Relaxed structures from a DFT study of the reaction Et* → CH2=CH2* + H* (ligand's decomposition on a metal; following C2H6 → Et* + H) on bare Al(111)

They can include metastable forms and reference structures, such as a clean host or a free molecule. Learned potentials proposed many of the starting structures, and made any amorphous part.

A slab (Al64C2H5), relaxed in r2SCAN+rVV10 with the first 32 atoms held:
71
Lattice="11.281 0 0 -5.6405 9.7696 0 0 0 25" pbc="T T F"
Al 0 1.628 6
Al 2.82 1.628 6
Al 5.641 1.628 6
Al 8.461 1.628 6
Al -1.41 4.071 6
Al 1.41 4.071 6
Al 4.23 4.071 6
Al 7.051 4.071 6
Al -2.82 6.513 6
Al 0 6.513 6
Al 2.82 6.513 6
Al 5.641 6.513 6
Al -4.23 8.956 6
Al -1.41 8.956 6
Al 1.41 8.956 6
Al 4.23 8.956 6
Al 1.41 0.814 8.303
Al 4.23 0.814 8.303
Al 7.051 0.814 8.303
Al 9.871 0.814 8.303
Al 0 3.257 8.303
Al 2.82 3.257 8.303
Al 5.64 3.257 8.303
Al 8.461 3.257 8.303
Al -1.41 5.699 8.303
Al 1.41 5.699 8.303
Al 4.23 5.699 8.303
Al 7.051 5.699 8.303
Al -2.82 8.141 8.303
Al 0 8.141 8.303
Al 2.82 8.141 8.303
Al 5.641 8.141 8.303
Al 2.821 0.032 10.608
Al 8.461 0.001 10.582
Al -1.41 2.448 10.583
Al 1.439 2.427 10.608
Al 4.203 2.427 10.601
Al 7.054 2.448 10.578
Al -2.821 4.885 10.584
Al -0.006 4.884 10.582
Al 2.819 4.89 10.574
Al 5.645 4.884 10.581
Al -4.227 7.322 10.581
Al -1.414 7.323 10.584
Al 1.41 7.327 10.582
Al 4.231 7.328 10.582
Al 0.003 9.766 10.572
Al 5.638 9.768 10.573
Al -0.002 1.621 12.866
Al 5.647 1.621 12.854
Al 8.461 1.624 12.896
Al -1.414 4.07 12.898
Al 1.412 4.081 12.865
Al 4.227 4.078 12.863
Al 7.056 4.071 12.891
Al -2.821 6.503 12.897
Al 0 6.513 12.896
Al 2.82 6.52 12.893
Al 5.64 6.511 12.895
Al -4.238 8.948 12.863
Al -1.402 8.951 12.869
Al 1.415 8.95 12.894
Al 4.225 8.95 12.894
Al 2.825 1.629 13.401
C 2.79 1.608 15.424
H 2.443 0.612 15.724
H 2.003 2.307 15.73
H 4.893 1.239 15.867
H 4.459 2.944 15.871
C 4.099 1.944 16.133
H 3.994 1.915 17.222

A slab (Al64C2H5), relaxed in r2SCAN+rVV10 with the first 32 atoms held:
71
Lattice="11.281 0 0 -5.6405 9.7696 0 0 0 25" pbc="T T F"
Al 0 1.628 6
Al 2.82 1.628 6
Al 5.641 1.628 6
Al 8.461 1.628 6
Al -1.41 4.071 6
Al 1.41 4.071 6
Al 4.23 4.071 6
Al 7.051 4.071 6
Al -2.82 6.513 6
Al 0 6.513 6
Al 2.82 6.513 6
Al 5.641 6.513 6
Al -4.23 8.956 6
Al -1.41 8.956 6
Al 1.41 8.956 6
Al 4.23 8.956 6
Al 1.41 0.814 8.303
Al 4.23 0.814 8.303
Al 7.051 0.814 8.303
Al 9.871 0.814 8.303
Al 0 3.257 8.303
Al 2.82 3.257 8.303
Al 5.64 3.257 8.303
Al 8.461 3.257 8.303
Al -1.41 5.699 8.303
Al 1.41 5.699 8.303
Al 4.23 5.699 8.303
Al 7.051 5.699 8.303
Al -2.82 8.141 8.303
Al 0 8.141 8.303
Al 2.82 8.141 8.303
Al 5.641 8.141 8.303
Al 2.821 0.031 10.6
Al 5.645 0 10.573
Al 8.461 0.001 10.582
Al 11.276 0 10.572
Al -1.412 2.448 10.584
Al 1.438 2.425 10.613
Al 4.202 2.425 10.612
Al 7.052 2.448 10.583
Al -2.82 4.884 10.585
Al -0.005 4.883 10.582
Al 2.82 4.888 10.572
Al 5.646 4.883 10.582
Al -4.227 7.322 10.578
Al -1.413 7.322 10.579
Al 1.41 7.327 10.581
Al 4.23 7.327 10.581
Al -0.011 1.623 12.87
Al 5.651 1.622 12.871
Al 8.461 1.628 12.896
Al -1.416 4.076 12.898
Al 1.41 4.083 12.864
Al 4.228 4.082 12.865
Al 7.055 4.075 12.899
Al -2.821 6.511 12.892
Al 0 6.516 12.895
Al 2.819 6.52 12.892
Al 5.638 6.514 12.895
Al -4.241 8.953 12.853
Al -1.401 8.954 12.856
Al 1.417 8.953 12.894
Al 4.224 8.952 12.893
Al 2.82 1.623 13.376
C 2.822 1.675 15.399
H 3.75 2.178 15.698
H 2.007 2.345 15.699
H -2.129 9.425 15.858
H -3.88 9.596 15.864
C 2.695 0.336 16.12
H 2.71 0.454 17.208

A slab (Al64C2H5), relaxed in r2SCAN+rVV10 with the first 32 atoms held:
71
Lattice="11.281 0 0 -5.6405 9.7696 0 0 0 25" pbc="T T F"
Al 0 1.628 6
Al 2.82 1.628 6
Al 5.64 1.628 6
Al 8.461 1.628 6
Al -1.41 4.071 6
Al 1.41 4.071 6
Al 4.23 4.071 6
Al 7.051 4.071 6
Al -2.82 6.513 6
Al 0 6.513 6
Al 2.82 6.513 6
Al 5.64 6.513 6
Al -4.23 8.956 6
Al -1.41 8.956 6
Al 1.41 8.956 6
Al 4.23 8.956 6
Al 1.41 0.814 8.303
Al 4.23 0.814 8.303
Al 7.051 0.814 8.303
Al 9.871 0.814 8.303
Al 0 3.257 8.303
Al 2.82 3.257 8.303
Al 5.64 3.257 8.303
Al 8.461 3.257 8.303
Al -1.41 5.699 8.303
Al 1.41 5.699 8.303
Al 4.23 5.699 8.303
Al 7.051 5.699 8.303
Al -2.82 8.141 8.303
Al 0 8.141 8.303
Al 2.82 8.141 8.303
Al 5.64 8.141 8.303
Al 2.82 0.032 10.613
Al 8.461 0.001 10.581
Al -1.413 2.448 10.579
Al 1.438 2.426 10.602
Al 4.202 2.425 10.613
Al 7.052 2.448 10.582
Al -2.821 4.886 10.585
Al -0.006 4.883 10.579
Al 2.822 4.889 10.571
Al 5.647 4.883 10.583
Al -4.225 7.323 10.583
Al -1.415 7.324 10.583
Al 1.41 7.327 10.581
Al 4.232 7.328 10.58
Al 0.003 9.768 10.571
Al 5.638 9.767 10.572
Al -0.008 1.621 12.856
Al 5.654 1.621 12.861
Al 8.461 1.63 12.898
Al -1.417 4.075 12.896
Al 1.412 4.08 12.856
Al 4.23 4.083 12.87
Al 7.056 4.077 12.897
Al -2.822 6.512 12.898
Al 0 6.515 12.896
Al 2.819 6.521 12.889
Al 5.638 6.514 12.893
Al -4.242 8.95 12.87
Al -1.397 8.953 12.863
Al 1.419 8.952 12.893
Al 4.225 8.952 12.888
Al 2.82 1.631 13.382
C 2.858 1.616 15.406
H 2.866 0.562 15.713
H 3.831 2.024 15.705
H 1.716 3.422 15.849
H 0.749 1.951 15.859
C 1.732 2.36 16.117
H 1.829 2.304 17.206

A slab (Al64C2H5), relaxed in r2SCAN+rVV10 with the first 32 atoms held:
71
Lattice="11.281 0 0 -5.6405 9.7696 0 0 0 25" pbc="T T F"
Al 0 1.628 6
Al 2.82 1.628 6
Al 5.64 1.628 6
Al 8.461 1.628 6
Al -1.41 4.071 6
Al 1.41 4.071 6
Al 4.23 4.071 6
Al 7.051 4.071 6
Al -2.82 6.513 6
Al 0 6.513 6
Al 2.82 6.513 6
Al 5.64 6.513 6
Al -4.23 8.956 6
Al -1.41 8.956 6
Al 1.41 8.956 6
Al 4.23 8.956 6
Al 1.41 0.814 8.303
Al 4.23 0.814 8.303
Al 7.051 0.814 8.303
Al 9.871 0.814 8.303
Al 0 3.257 8.303
Al 2.82 3.257 8.303
Al 5.64 3.257 8.303
Al 8.461 3.257 8.303
Al -1.41 5.699 8.303
Al 1.41 5.699 8.303
Al 4.23 5.699 8.303
Al 7.051 5.699 8.303
Al -2.82 8.141 8.303
Al 0 8.141 8.303
Al 2.82 8.141 8.303
Al 5.64 8.141 8.303
Al 2.817 -0.001 10.572
Al 8.461 0 10.583
Al -1.412 2.444 10.574
Al 4.229 2.443 10.567
Al 7.054 2.446 10.58
Al 1.413 2.47 10.603
Al -2.82 4.89 10.587
Al 0.023 4.871 10.611
Al 2.796 4.874 10.609
Al 5.645 4.891 10.582
Al -4.229 7.324 10.584
Al -1.415 7.322 10.584
Al 1.412 7.328 10.575
Al 4.235 7.326 10.585
Al 0.004 9.768 10.577
Al 5.641 9.765 10.579
Al -0.01 1.621 12.86
Al 2.833 1.618 12.892
Al 5.65 1.626 12.876
Al 8.457 1.627 12.894
Al -1.425 4.067 12.878
Al 4.245 4.069 12.862
Al 7.051 4.07 12.899
Al -2.825 6.516 12.902
Al -0.001 6.528 12.876
Al 2.826 6.531 12.878
Al 5.647 6.517 12.899
Al -4.232 8.948 12.878
Al -1.406 8.955 12.879
Al 1.413 8.962 12.897
Al 4.231 8.957 12.9
Al 1.41 4.078 13.217
H 1.413 4.079 14.837
C 2.3 1.186 16.116
H 1.353 1.71 16.064
C 3.454 1.848 16.12
H 3.481 2.931 16.072
H 2.264 0.104 16.177
H 4.407 1.333 16.185

A slab (Al64C2H5), relaxed in r2SCAN+rVV10 with the first 32 atoms held:
71
Lattice="11.281 0 0 -5.6405 9.7696 0 0 0 25" pbc="T T F"
Al 0 1.628 6
Al 2.82 1.628 6
Al 5.64 1.628 6
Al 8.461 1.628 6
Al -1.41 4.071 6
Al 1.41 4.071 6
Al 4.23 4.071 6
Al 7.051 4.071 6
Al -2.82 6.513 6
Al 0 6.513 6
Al 2.82 6.513 6
Al 5.64 6.513 6
Al -4.23 8.956 6
Al -1.41 8.956 6
Al 1.41 8.956 6
Al 4.23 8.956 6
Al 1.41 0.814 8.303
Al 4.23 0.814 8.303
Al 7.051 0.814 8.303
Al 9.871 0.814 8.303
Al 0 3.257 8.303
Al 2.82 3.257 8.303
Al 5.64 3.257 8.303
Al 8.461 3.257 8.303
Al -1.41 5.699 8.303
Al 1.41 5.699 8.303
Al 4.23 5.699 8.303
Al 7.051 5.699 8.303
Al -2.82 8.141 8.303
Al 0 8.141 8.303
Al 2.82 8.141 8.303
Al 5.64 8.141 8.303
Al -0.003 0.027 10.611
Al -1.386 2.429 10.608
Al 1.385 2.428 10.604
Al 4.231 2.448 10.57
Al 7.052 2.449 10.582
Al -0.002 4.887 10.576
Al 2.825 4.887 10.582
Al 5.642 4.887 10.586
Al 8.456 4.884 10.586
Al -1.411 7.324 10.582
Al 1.411 7.326 10.582
Al 4.235 7.324 10.585
Al 7.046 7.322 10.584
Al -2.823 9.768 10.566
Al 0.003 9.767 10.574
Al 2.821 9.767 10.573
Al 2.832 1.622 12.871
Al 5.643 1.625 12.878
Al 8.448 1.623 12.87
Al -1.413 4.085 12.877
Al 1.413 4.083 12.872
Al 4.235 4.076 12.884
Al 7.047 4.074 12.9
Al -2.818 6.512 12.899
Al 0 6.52 12.896
Al 2.82 6.513 12.898
Al 5.64 6.507 12.902
Al -4.22 8.944 12.871
Al 4.218 8.942 12.877
Al -1.404 8.95 12.878
Al 1.406 8.952 12.895
Al -0.004 1.627 13.218
H -0.033 1.607 14.835
H 2.286 0.696 16.195
H 4.758 0.692 16.241
C 2.86 1.616 16.195
C 4.189 1.615 16.22
H 2.287 2.537 16.185
H 4.76 2.538 16.231

A slab (Al64C2H5), relaxed in r2SCAN+rVV10 with the first 32 atoms held:
71
Lattice="11.281 0 0 -5.6405 9.7696 0 0 0 25" pbc="T T F"
Al 0 1.628 6
Al 2.82 1.628 6
Al 5.64 1.628 6
Al 8.461 1.628 6
Al -1.41 4.071 6
Al 1.41 4.071 6
Al 4.23 4.071 6
Al 7.051 4.071 6
Al -2.82 6.513 6
Al 0 6.513 6
Al 2.82 6.513 6
Al 5.64 6.513 6
Al -4.23 8.956 6
Al -1.41 8.956 6
Al 1.41 8.956 6
Al 4.23 8.956 6
Al 1.41 0.814 8.303
Al 4.23 0.814 8.303
Al 7.051 0.814 8.303
Al 9.871 0.814 8.303
Al 0 3.257 8.303
Al 2.82 3.257 8.303
Al 5.64 3.257 8.303
Al 8.461 3.257 8.303
Al -1.41 5.699 8.303
Al 1.41 5.699 8.303
Al 4.23 5.699 8.303
Al 7.051 5.699 8.303
Al -2.82 8.141 8.303
Al 0 8.141 8.303
Al 2.82 8.141 8.303
Al 5.64 8.141 8.303
Al 8.462 0 10.582
Al 4.23 2.445 10.567
Al 7.053 2.445 10.582
Al 9.869 2.443 10.576
Al 1.41 2.471 10.604
Al -2.822 4.889 10.586
Al 0.024 4.871 10.61
Al 2.796 4.874 10.611
Al 5.643 4.891 10.584
Al -1.415 7.322 10.583
Al 1.412 7.328 10.574
Al 4.235 7.325 10.585
Al 7.05 7.324 10.585
Al -2.825 9.767 10.569
Al 0.004 9.769 10.574
Al 5.641 9.765 10.581
Al -0.009 1.62 12.871
Al 2.831 1.619 12.872
Al 5.648 1.625 12.878
Al 8.456 1.626 12.896
Al -1.425 4.066 12.877
Al 4.245 4.067 12.869
Al 7.051 4.069 12.899
Al -2.825 6.514 12.9
Al -0.002 6.528 12.872
Al 2.826 6.53 12.877
Al 5.646 6.517 12.901
Al -4.233 8.948 12.881
Al -1.407 8.954 12.875
Al 1.411 8.961 12.894
Al 4.23 8.956 12.897
Al 1.41 4.074 13.217
H 1.402 4.109 14.835
C 2.869 1.589 16.209
H 1.794 1.738 16.206
H 3.475 2.488 16.177
H 4.489 0.237 16.275
C 3.413 0.377 16.263
H -2.835 9.25 16.305

A slab (Al64C2H5), relaxed in r2SCAN+rVV10 with the first 32 atoms held:
71
Lattice="11.281 0 0 -5.6405 9.7696 0 0 0 25" pbc="T T F"
Al 0 1.628 6
Al 2.82 1.628 6
Al 5.64 1.628 6
Al 8.461 1.628 6
Al -1.41 4.071 6
Al 1.41 4.071 6
Al 4.23 4.071 6
Al 7.051 4.071 6
Al -2.82 6.513 6
Al 0 6.513 6
Al 2.82 6.513 6
Al 5.64 6.513 6
Al -4.23 8.956 6
Al -1.41 8.956 6
Al 1.41 8.956 6
Al 4.23 8.956 6
Al 1.41 0.814 8.303
Al 4.23 0.814 8.303
Al 7.051 0.814 8.303
Al 9.871 0.814 8.303
Al 0 3.257 8.303
Al 2.82 3.257 8.303
Al 5.64 3.257 8.303
Al 8.461 3.257 8.303
Al -1.41 5.699 8.303
Al 1.41 5.699 8.303
Al 4.23 5.699 8.303
Al 7.051 5.699 8.303
Al -2.82 8.141 8.303
Al 0 8.141 8.303
Al 2.82 8.141 8.303
Al 5.64 8.141 8.303
Al 2.826 0.042 10.626
Al 1.413 2.432 10.579
Al 7.061 2.441 10.564
Al 9.865 2.448 10.576
Al -0.036 4.906 10.559
Al 2.831 4.889 10.579
Al 5.606 4.859 10.625
Al 8.444 4.895 10.578
Al -4.226 7.325 10.59
Al -1.427 7.337 10.579
Al 1.402 7.329 10.577
Al 4.237 7.328 10.579
Al 0.006 9.76 10.566
Al 2.828 9.764 10.581
Al 5.643 9.763 10.578
Al 4.213 2.453 10.656
Al 5.701 1.591 12.829
H 2.86 3.23 12.812
Al 1.3 4.137 12.816
Al 0.004 1.628 12.858
Al 8.488 1.617 12.89
Al -1.442 4.084 12.886
Al 7.096 4.067 12.868
Al -2.82 6.513 12.898
Al -0.027 6.535 12.887
Al 2.823 6.509 12.863
Al 5.653 6.53 12.901
Al -4.237 8.939 12.9
Al -1.382 8.918 12.876
Al 1.435 8.937 12.891
Al 4.234 8.954 12.896
Al 2.839 1.485 13.346
Al 4.352 4.135 13.34
C 3.108 2.209 15.227
C 3.95 3.49 15.228
H 2.109 2.388 15.636
H 4.918 3.339 15.713
H 3.562 1.415 15.827
H 3.45 4.307 15.758
